Calculated properties

compound, method, energy relative to the rock-salt phase [meV/atom]
orthorhombic germanium(II) sulfide, DFT-LDA, -14.61